DFT results

| Compound | Case | Theory | Remark | min. d(C–Ti), adsorbate C to surface Ti [Å] | min. d(C–N), adsorbate C to surface N [Å] | Largest change in C-H bond length on adsorption [Å] |
|---|---|---|---|---|---|---|
| adsorbed CH₂ on the NH-terminated TiN(111) surface, with NH groups occupying all of the next N positions | coverage 1.08 per nm², intact | r2SCAN+rVV10 | an idealized termination; at best metastable, as a reacted form is lower in r2SCAN+rVV10 | 2.13 | 1.42 | 0.016 |